Computed values

Y3Zn2 (P4/mmm)
functional: DFT-r2SCAN
colour CIELAB (L*): 75
colour CIELAB (a*): 0.00
colour CIELAB (b*): -1
colour CIELAB (C*): 1

orthorhombic LaPd5 (Cmmm)
functional: DFT-r2SCAN
colour CIELAB (L*): 76
colour CIELAB (a*): 0.00
colour CIELAB (b*): 6
colour CIELAB (C*): 6

tetragonal YCu2GeSi (I4mm)
functional: DFT-r2SCAN
colour CIELAB (L*): 75
colour CIELAB (a*): 4
colour CIELAB (b*): 0.00
colour CIELAB (C*): 4

Ba2CaIr (Immm)
functional: r²SCAN+rVV10
colour CIELAB (L*): 69
colour CIELAB (a*): 5
colour CIELAB (b*): -3
colour CIELAB (C*): 6

orthorhombic ScMoSi (Pnma)
functional: DFT-r2SCAN
colour CIELAB (L*): 77
colour CIELAB (a*): 1
colour CIELAB (b*): 0.00
colour CIELAB (C*): 1

orthorhombic ordered Ta1.5Nb1.5Sn (Pmm2)
functional: DFT-r2SCAN
colour CIELAB (L*): 79
colour CIELAB (a*): 0.00
colour CIELAB (b*): 3
colour CIELAB (C*): 3

V2MoMn3 (P4/mmm)
functional: DFT-r2SCAN
colour CIELAB (L*): 75
colour CIELAB (a*): 1
colour CIELAB (b*): 0.00
colour CIELAB (C*): 1

monoclinic Ca4Au5Zn2 (P2/m)
functional: DFT-r2SCAN
colour CIELAB (L*): 80
colour CIELAB (a*): 1
colour CIELAB (b*): 0.00
colour CIELAB (C*): 2

Zr2Ga3Al3 (Pmmm)
functional: DFT-r2SCAN
colour CIELAB (L*): 75
colour CIELAB (a*): 4
colour CIELAB (b*): -3
colour CIELAB (C*): 6

TaV2Mo6 (P-1)
functional: DFT-r2SCAN
colour CIELAB (L*): 82
colour CIELAB (a*): 0.00
colour CIELAB (b*): 2
colour CIELAB (C*): 2

tetragonal BaLa8Co4 (I4/m)
functional: DFT-r2SCAN
colour CIELAB (L*): 80
colour CIELAB (a*): 1
colour CIELAB (b*): 0.00
colour CIELAB (C*): 1

rhombohedral Ag6Zn2Al3 (R-3m)
functional: DFT-r2SCAN
colour CIELAB (L*): 92
colour CIELAB (a*): 0.00
colour CIELAB (b*): 3
colour CIELAB (C*): 3